* monoclinic In4Se3S (space group #8): r2SCAN+D3(BJ) lowest q = 0 optical phonon frequency ν_opt (minus sign if imaginary) 41.95 cm^-1